First-principles data

Formula & Case & Functional & Remark & Result \\
\hline
In-Zn-O in the amorphous phase (In:Zn at. ratio 1:5) & O atom (bonded to 4 Zn; 3.68 Å from the defect) at an O vacancy (charge +2; the missing O was bonded to 3 In and 1 Zn; nearest metals In at 2.3 Å, In at 2.4 Å, In at 2.7 Å, Zn at 2.8 Å and Zn at 3.2 Å) & DFT-r2SCAN & not checked against measurements; a learned potential made the glass; without the cell's charged background, about 0.2 eV higher per unit of positive charge; with the core hole its sign may differ & initial-state O 1s core-level binding energy shift relative to the O average in the defect-free film 0.61 eV; O 1s binding energy shift without final-state effects, relative to the same atom in the absence of the defect 0.03 eV \\
amorphous In-Ga-Zn-O (In:Ga:Zn = 1:4:1) & O atom (bonded to 3 Ga; to 1 In and 2 Ga without the defect; 2.35 Å from the defect) at interstitial H (charge -1; as H on metal; nearest metals In at 1.9 Å, Ga at 1.9 Å, Zn at 2.6 Å, Ga at 2.8 Å and Zn at 3.1 Å) & DFT-r2SCAN & not checked against measurements; a learned potential made the glass; usually not the lowest form at this charge; includes a lasting rearrangement of the glass; without the cell's charged background, about 0.2 eV higher per unit of positive charge; with the core hole its sign may differ & initial-state O 1s core-level binding energy shift relative to the O average in the defect-free film 0.45 eV; O 1s binding energy shift without final-state effects, relative to the same atom in the absence of the defect -0.12 eV \\
amorphous In-Ga-Zn-O (In:Ga:Zn = 1:3:2) & O atom (bonded to 1 Ga and 2 Zn; 3.01 Å from the defect) at interstitial H (charge +1; as a hydroxyl; nearest metals Zn at 2.4 Å, In at 2.5 Å, Zn at 2.6 Å, Ga at 2.8 Å and Zn at 3.5 Å) & DFT-r2SCAN & not checked against measurements; a learned potential made the glass; without the cell's charged background, about 0.2 eV higher per unit of positive charge; with the core hole its sign may differ & initial-state O 1s core-level binding energy shift relative to the O average in the defect-free film -0.10 eV; O 1s binding energy shift without final-state effects, relative to the same atom in the absence of the defect 0.17 eV \\
amorphous In-Ga-Zn-O (In:Ga:Zn = 3:1:2) & O atom (bonded to 3 Ga; 3.58 Å from the defect) at an O vacancy with one H 4.0 Å away (charge -1; as H on metal; the missing O was bonded to 2 In and 2 Zn; the metals nearest to the vacant site are In at 1.3 Å, In at 1.7 Å, In at 2.8 Å, Zn at 3.8 Å and Ga at 3.8 Å) & DFT-r2SCAN & not checked against measurements; a learned potential made the glass; metals trap two of the electrons, and in HSE06 such forms are almost never as stable as charge +1; without the cell's charged background, about 0.2 eV higher per unit of positive charge; with the core hole its sign may differ & initial-state O 1s core-level binding energy shift relative to the O average in the defect-free film 0.79 eV; O 1s binding energy shift without final-state effects, relative to the same atom in the absence of the defect -0.03 eV \\
amorphous In-Ga-Zn oxide (In:Ga:Zn = 2:3:1) & O atom (bonded to 1 In and 3 Ga; 3.88 Å from the defect) at an O vacancy (charge 0; the missing O was bonded to 1 In and 2 Ga; nearest metals Ga at 1.6 Å, In at 1.7 Å, Ga at 2.2 Å, Zn at 2.9 Å and In at 3.1 Å) & DFT-r2SCAN & not checked against measurements; a learned potential made the glass; with the core hole its sign may differ & initial-state O 1s core-level binding energy shift relative to the O average in the defect-free film 0.29 eV; O 1s binding energy shift without final-state effects, relative to the same atom in the absence of the defect 0.32 eV \\
amorphous In-Ga-Zn-O (In:Ga:Zn = 1:3:6) & O atom (bonded to 1 Ga and 3 Zn; 3.39 Å from the defect) at an O vacancy holding one H (charge +1; as H on metal; the missing O was bonded to 4 Zn; nearest metals Zn at 2.0 Å, Zn at 2.0 Å, Zn at 2.9 Å, Zn at 2.9 Å and Zn at 3.3 Å) & DFT-r2SCAN & not checked against measurements; a learned potential made the glass; without the cell's charged background, about 0.2 eV higher per unit of positive charge; with the core hole its sign may differ & initial-state O 1s core-level binding energy shift relative to the O average in the defect-free film 0.42 eV; O 1s binding energy shift without final-state effects, relative to the same atom in the absence of the defect 0.06 eV \\
amorphous In-Ga-Zn oxide (In:Ga:Zn = 3:2:1) & O atom (bonded to 2 In and 1 Ga; 2.93 Å from the defect) at an O vacancy holding one H (charge -1; as H on metal; the missing O was bonded to 4 In; nearest metals In at 1.9 Å, In at 2.1 Å, In at 2.4 Å, In at 2.9 Å and Ga at 3.5 Å) & DFT-r2SCAN & not checked against measurements; a learned potential made the glass; it may ionize in a larger cell; metals trap two of the electrons, and in HSE06 such forms are almost never as stable as charge +1; without the cell's charged background, about 0.2 eV higher per unit of positive charge; with the core hole its sign may differ & initial-state O 1s core-level binding energy shift relative to the O average in the defect-free film -0.50 eV; O 1s binding energy shift without final-state effects, relative to the same atom in the absence of the defect 0.03 eV \\
In-Ga-O in the amorphous phase (In:Ga at. ratio 1:2) & O atom (bonded to 2 In and 2 Ga; 3.96 Å from the defect) at an O vacancy holding one H (charge -1; as H on metal; the missing O was bonded to 1 In and 2 Ga; nearest metals Ga at 1.6 Å, In at 1.7 Å, Ga at 2.1 Å, Ga at 3.2 Å and Ga at 3.8 Å) & DFT-r2SCAN & not checked against measurements; a learned potential made the glass; metals trap two of the electrons, and in HSE06 such forms are almost never as stable as charge +1; without the cell's charged background, about 0.2 eV higher per unit of positive charge; with the core hole its sign may differ & initial-state O 1s core-level binding energy shift relative to the O average in the defect-free film -0.47 eV; O 1s binding energy shift without final-state effects, relative to the same atom in the absence of the defect -0.11 eV \\
Ga-Zn-O in the amorphous phase (Ga:Zn at. ratio 5:1) & O atom (bonded to 2 Ga and 1 Zn; 2.98 Å from the defect) at interstitial H (charge -1; as a hydroxyl; nearest metals Ga at 2.3 Å, Ga at 2.3 Å, Zn at 3.0 Å, Ga at 3.0 Å and Ga at 3.1 Å) & DFT-r2SCAN & not checked against measurements; a learned potential made the glass; the structure isn't a minimum in HSE06; metals trap two of the electrons; without the cell's charged background, about 0.2 eV higher per unit of positive charge; with the core hole its sign may differ & initial-state O 1s core-level binding energy shift relative to the O average in the defect-free film -0.19 eV; O 1s binding energy shift without final-state effects, relative to the same atom in the absence of the defect -0.06 eV \\
amorphous In-Ga-Zn-O (In:Ga:Zn = 1:2:1) & O atom (bonded to 2 In and 2 Zn; 3.00 Å from the defect) at interstitial H (charge -1; as H on metal; nearest metals In at 1.7 Å, Ga at 1.8 Å, Ga at 2.5 Å, Zn at 3.1 Å and Ga at 3.4 Å) & DFT-r2SCAN & not checked against measurements; a learned potential made the glass; usually not the lowest form at this charge; includes a lasting rearrangement of the glass; without the cell's charged background, about 0.2 eV higher per unit of positive charge; with the core hole its sign may differ & initial-state O 1s core-level binding energy shift relative to the O average in the defect-free film 0.73 eV; O 1s binding energy shift without final-state effects, relative to the same atom in the absence of the defect -0.09 eV \\
In-Zn-O in the amorphous phase (In:Zn at. ratio 1:3) & O vacancy (charge +2) & DFT-r2SCAN & not checked against measurements; a learned potential made the glass; without the cell's charged background, about 0.2 eV higher per unit of positive charge; with the core hole its sign may differ; some sites include a lasting rearrangement of the glass & initial-state ΔE$_{B}$(O 1s) (mean for the defect's O neighbors within 4 Å, referenced to the same atoms in the defect-free cell, averaged over 34 sites) 0.17 eV; defect-induced change in the average initial-state 1s binding energy of the same oxygen atoms within 4 Å of the defect (minimum across 34 sites) -0.05 eV; initial-state O 1s core-electron binding energy shift (ΔCEBE) from the same atoms in the defect-free host, averaged over O within 4 Å of the defect, maximum of 34 sites sampled 0.33 eV \\
In-Zn-O in the amorphous phase (In:Zn at. ratio 5:1) & O atom (bonded to 4 In; 3.91 Å from the defect) at interstitial H (charge +1; as a hydroxyl; nearest metals In at 2.5 Å, In at 2.6 Å, In at 2.7 Å, In at 2.8 Å and Zn at 2.9 Å) & DFT-r2SCAN & not checked against measurements; a learned potential made the glass; without the cell's charged background, about 0.2 eV higher per unit of positive charge; with the core hole its sign may differ & initial-state O 1s core-level binding energy shift relative to the O average in the defect-free film -0.12 eV; O 1s binding energy shift without final-state effects, relative to the same atom in the absence of the defect -0.05 eV \\
a-InGaZnO$_{4}$ model prepared by cooling at 3 K/ps & O atom (bonded to 1 In, 1 Ga and 2 Zn; 2.55 Å from the defect) at an O vacancy (charge +2; the missing O was bonded to 2 Ga and 2 Zn; nearest metals Ga at 2.1 Å, Zn at 2.2 Å, Zn at 2.3 Å, Ga at 2.4 Å and In at 3.4 Å) & DFT-r2SCAN & not checked against measurements; a learned potential made the glass; without the cell's charged background, about 0.2 eV higher per unit of positive charge; with the core hole its sign may differ & initial-state O 1s core-level binding energy shift relative to the O average in the defect-free film 0.86 eV; O 1s binding energy shift without final-state effects, relative to the same atom in the absence of the defect 0.80 eV \\
In-Ga-O in the amorphous phase (In:Ga at. ratio 1:1) & O atom (bonded to 2 In and 1 Ga; 3.89 Å from the defect) at an O vacancy (charge +2; the missing O was bonded to 1 In and 2 Ga; nearest metals Ga at 1.9 Å, Ga at 2.1 Å, In at 2.4 Å, In at 3.4 Å and In at 3.6 Å) & DFT-r2SCAN & not checked against measurements; a learned potential made the glass; without the cell's charged background, about 0.2 eV higher per unit of positive charge; with the core hole its sign may differ & initial-state O 1s core-level binding energy shift relative to the O average in the defect-free film 0.07 eV; O 1s binding energy shift without final-state effects, relative to the same atom in the absence of the defect 0.06 eV \\
amorphous In-Ga-Zn oxide (In:Ga:Zn = 3:1:1) & O atom (bonded to 2 In and 1 Ga; 2.77 Å from the defect) at interstitial H (charge -1; as H on metal; nearest metals Zn at 1.6 Å, Ga at 1.8 Å, In at 3.1 Å, In at 3.3 Å and In at 3.3 Å) & DFT-r2SCAN & not checked against measurements; a learned potential made the glass; usually not the lowest form at this charge; without the cell's charged background, about 0.2 eV higher per unit of positive charge; with the core hole its sign may differ & initial-state O 1s core-level binding energy shift relative to the O average in the defect-free film -0.52 eV; O 1s binding energy shift without final-state effects, relative to the same atom in the absence of the defect 0.16 eV \\
amorphous In-Ga-Zn-O (In:Ga:Zn = 1:1:2) & O atom (of a hydroxyl; neighbours Zn at 2.00 Å (which has 4 O), Zn at 2.03 Å (4 O), Zn at 2.11 Å (4 O); H at 0.986 Å; 0.99 Å from the defect) at interstitial H (charge -1; as a hydroxyl; nearest metals Zn at 2.4 Å, Zn at 2.5 Å, Zn at 2.5 Å, Ga at 2.5 Å and Zn at 2.9 Å) & DFT-r2SCAN & not checked against measurements; a learned potential made the glass; it may ionize in a larger cell; metals trap two of the electrons, and in HSE06 such forms are almost never as stable as charge +1; without the cell's charged background, about 0.2 eV higher per unit of positive charge; with the core hole its sign may differ & initial-state O 1s core-level binding energy shift relative to the O average in the defect-free film 0.34 eV; O 1s binding energy shift without final-state effects, relative to the same atom in the absence of the defect 0.99 eV \\
In-Ga-O in the amorphous phase (In:Ga at. ratio 2:1) & O atom (bonded to 3 In; 3.88 Å from the defect) at an O vacancy holding one H (charge +1; as H on metal; the missing O was bonded to 4 In; nearest metals In at 2.1 Å, In at 2.1 Å, In at 2.4 Å, In at 2.5 Å and Ga at 3.4 Å) & DFT-r2SCAN & not checked against measurements; a learned potential made the glass; without the cell's charged background, about 0.2 eV higher per unit of positive charge; with the core hole its sign may differ & initial-state O 1s core-level binding energy shift relative to the O average in the defect-free film -0.21 eV; O 1s binding energy shift without final-state effects, relative to the same atom in the absence of the defect 0.20 eV \\
amorphous In-Ga-Zn oxide (In:Ga:Zn = 5:1:6) & O atom (bonded to 4 Zn; 3.19 Å from the defect) at an O vacancy holding one H (charge -1; as H on metal; the missing O was bonded to 2 In and 2 Zn; nearest metals Zn at 2.0 Å, In at 2.0 Å, Zn at 2.2 Å, In at 2.4 Å and Zn at 3.1 Å) & DFT-r2SCAN & not checked against measurements; a learned potential made the glass; it may ionize in a larger cell; metals trap two of the electrons, and in HSE06 such forms are almost never as stable as charge +1; without the cell's charged background, about 0.2 eV higher per unit of positive charge; with the core hole its sign may differ & initial-state O 1s core-level binding energy shift relative to the O average in the defect-free film -0.16 eV; O 1s binding energy shift without final-state effects, relative to the same atom in the absence of the defect -0.11 eV \\
In-Ga-O in the amorphous phase (In:Ga at. ratio 1:5) & O atom (neighbours Ga at 1.84 Å (which has 4 O), Ga at 1.85 Å (4 O), In at 2.19 Å (6 O)), melt-quench model no. 8, without defects & DFT-r2SCAN & not checked against measurements; a learned potential made the glass & initial-state O 1s core-level binding energy shift relative to the O average in the defect-free film -0.04 eV \\
In-Zn-O in the amorphous phase (In:Zn at. ratio 1:2) & O atom (bonded to 1 In and 3 Zn; 3.00 Å from the defect) at an O vacancy (charge +2; the missing O was bonded to 4 Zn; nearest metals Zn at 2.0 Å, Zn at 2.4 Å, Zn at 2.8 Å, Zn at 2.8 Å and Zn at 3.1 Å) & DFT-r2SCAN & not checked against measurements; a learned potential made the glass; includes a lasting rearrangement of the glass; without the cell's charged background, about 0.2 eV higher per unit of positive charge; with the core hole its sign may differ & initial-state O 1s core-level binding energy shift relative to the O average in the defect-free film 0.34 eV; O 1s binding energy shift without final-state effects, relative to the same atom in the absence of the defect 0.09 eV \\
Ga-Zn-O in the amorphous phase (Ga:Zn at. ratio 1:1) & O atom (bonded to 4 Zn; 3.94 Å from the defect) at an O vacancy holding two H (charge 0; as two H on metals; the missing O was bonded to 2 Ga and 1 Zn; nearest metals Ga at 1.8 Å, Ga at 2.1 Å, Zn at 2.1 Å, Ga at 3.5 Å and Zn at 3.7 Å) & DFT-r2SCAN & not checked against measurements; a learned potential made the glass; with the core hole its sign may differ & initial-state O 1s core-level binding energy shift relative to the O average in the defect-free film -0.47 eV; O 1s binding energy shift without final-state effects, relative to the same atom in the absence of the defect 0.02 eV \\
In-Zn-O in the amorphous phase (In:Zn at. ratio 1:1) & O atom (bonded to 1 In and 3 Zn; 3.32 Å from the defect) at an O vacancy holding one H (charge +1; as H on metal; the missing O was bonded to 1 In and 2 Zn; nearest metals Zn at 1.7 Å, Zn at 1.9 Å, In at 2.2 Å, Zn at 3.3 Å and Zn at 3.5 Å) & DFT-r2SCAN & not checked against measurements; a learned potential made the glass; without the cell's charged background, about 0.2 eV higher per unit of positive charge; with the core hole its sign may differ & initial-state O 1s core-level binding energy shift relative to the O average in the defect-free film 0.25 eV; O 1s binding energy shift without final-state effects, relative to the same atom in the absence of the defect 0.18 eV \\
Ga-Zn-O in the amorphous phase (Ga:Zn at. ratio 2:1) & O atom (bonded to 2 Ga and 1 Zn; 3.33 Å from the defect) at interstitial H (charge -1; as a hydroxyl; nearest metals Ga at 2.4 Å, Zn at 2.5 Å, Zn at 2.6 Å, Zn at 2.6 Å and Ga at 2.7 Å) & DFT-r2SCAN & not checked against measurements; a learned potential made the glass; metals trap two of the electrons; includes a lasting rearrangement of the glass; without the cell's charged background, about 0.2 eV higher per unit of positive charge; with the core hole its sign may differ & initial-state O 1s core-level binding energy shift relative to the O average in the defect-free film 0.21 eV; O 1s binding energy shift without final-state effects, relative to the same atom in the absence of the defect 0.19 eV \\
Ga-Zn-O in the amorphous phase (Ga:Zn at. ratio 1:5) & O atom (bonded to 1 Ga and 3 Zn; 2.82 Å from the defect) at an O vacancy with one H 2.6 Å away (charge -1; as H on metal; the missing O was bonded to 1 Ga and 2 Zn; the metals nearest to the vacant site are Zn at 1.4 Å, Zn at 1.5 Å, Zn at 1.8 Å, Ga at 2.5 Å and Zn at 2.9 Å) & DFT-r2SCAN & not checked against measurements; a learned potential made the glass; it may ionize in a larger cell; metals trap two of the electrons, and in HSE06 such forms are almost never as stable as charge +1; without the cell's charged background, about 0.2 eV higher per unit of positive charge; with the core hole its sign may differ & initial-state O 1s core-level binding energy shift relative to the O average in the defect-free film 0.44 eV; O 1s binding energy shift without final-state effects, relative to the same atom in the absence of the defect 0.27 eV \\
amorphous In-Ga-Zn oxide (In:Ga:Zn = 2:1:3) & O atom (bonded to 2 In and 1 Ga; 3.17 Å from the defect) at an O vacancy holding one H (charge -1; as H on metal; the missing O was bonded to 2 In, 1 Ga and 1 Zn; nearest metals In at 1.8 Å, In at 2.2 Å, Ga at 2.4 Å, Zn at 2.8 Å and Zn at 3.4 Å) & DFT-r2SCAN & not checked against measurements; a learned potential made the glass; it may ionize in a larger cell; metals trap two of the electrons, and in HSE06 such forms are almost never as stable as charge +1; includes a lasting rearrangement of the glass; without the cell's charged background, about 0.2 eV higher per unit of positive charge; with the core hole its sign may differ & initial-state O 1s core-level binding energy shift relative to the O average in the defect-free film 0.06 eV; O 1s binding energy shift without final-state effects, relative to the same atom in the absence of the defect 0.01 eV \\
amorphous In-Ga-Zn oxide (In:Ga:Zn = 4:1:1) & O atom (bonded to 2 In and 1 Ga; 3.00 Å from the defect) at an O vacancy (charge 0; the missing O was bonded to 3 In and 1 Zn; nearest metals In at 1.9 Å, In at 2.2 Å, Zn at 2.5 Å, In at 2.6 Å and Ga at 3.2 Å) & DFT-r2SCAN & not checked against measurements; a learned potential made the glass; with the core hole its sign may differ & initial-state O 1s core-level binding energy shift relative to the O average in the defect-free film -0.32 eV; O 1s binding energy shift without final-state effects, relative to the same atom in the absence of the defect -0.08 eV \\
amorphous In-Ga-Zn oxide (In:Ga:Zn = 2:1:1) & O atom (bonded to 3 In and 1 Zn; 2.75 Å from the defect) at an O vacancy (charge +2; the missing O was bonded to 2 In and 1 Ga; nearest metals In at 2.0 Å, In at 2.3 Å, Ga at 2.5 Å, In at 3.1 Å and In at 3.4 Å) & DFT-r2SCAN & not checked against measurements; a learned potential made the glass; includes a lasting rearrangement of the glass; without the cell's charged background, about 0.2 eV higher per unit of positive charge; with the core hole its sign may differ & initial-state O 1s core-level binding energy shift relative to the O average in the defect-free film 0.29 eV; O 1s binding energy shift without final-state effects, relative to the same atom in the absence of the defect 0.41 eV \\
amorphous Ga-Zn oxide (Ga:Zn = 1:2) & O atom (bonded to 3 Ga and 1 Zn; 2.68 Å from the defect) at interstitial H (charge -1; as H on metal; nearest metals Ga at 1.6 Å, Ga at 2.4 Å, Zn at 3.0 Å, Zn at 3.2 Å and Zn at 3.3 Å) & DFT-r2SCAN & not checked against measurements; a learned potential made the glass; usually not the lowest form at this charge; includes a lasting rearrangement of the glass; without the cell's charged background, about 0.2 eV higher per unit of positive charge; with the core hole its sign may differ & initial-state O 1s core-level binding energy shift relative to the O average in the defect-free film 0.82 eV; O 1s binding energy shift without final-state effects, relative to the same atom in the absence of the defect 0.03 eV \\
Ga$_{2}$O$_{3}$ in the amorphous state & O atom (bonded to 3 Ga; 3.59 Å from the defect) (the lower in shift of 2 such) at interstitial H (charge -1; as a hydroxyl; nearest metals Ga at 2.4 Å, Ga at 2.5 Å, Ga at 2.7 Å, Ga at 2.9 Å and Ga at 3.2 Å) & DFT-r2SCAN & not checked against measurements; a learned potential made the glass; metals trap two of the electrons; includes a lasting rearrangement of the glass; without the cell's charged background, about 0.2 eV higher per unit of positive charge; with the core hole its sign may differ & initial-state O 1s core-level binding energy shift relative to the O average in the defect-free film -0.56 eV; O 1s binding energy shift without final-state effects, relative to the same atom in the absence of the defect 0.17 eV \\
amorphous In-Ga-Zn-O (In:Ga:Zn = 1:1:4) & O atom (bonded to 1 Ga and 2 Zn; 1.59 Å from the defect) at interstitial H (charge -1; as a hydroxyl; nearest metals Zn at 2.3 Å, Zn at 2.5 Å, Zn at 2.5 Å, Zn at 2.6 Å and Ga at 2.9 Å) & DFT-r2SCAN & not checked against measurements; a learned potential made the glass; it may ionize in a larger cell; metals trap two of the electrons, and in HSE06 such forms are almost never as stable as charge +1; includes a lasting rearrangement of the glass; without the cell's charged background, about 0.2 eV higher per unit of positive charge; with the core hole its sign may differ & initial-state O 1s core-level binding energy shift relative to the O average in the defect-free film -0.02 eV; O 1s binding energy shift without final-state effects, relative to the same atom in the absence of the defect 0.13 eV \\